- Mn3B2HfO8 (Pmc2_1, orthorhombic): PBE+U unit-cell parameter a 3.380 angstrom, lattice parameter b 9.437 angstrom, unit cell dimension c 9.888 angstrom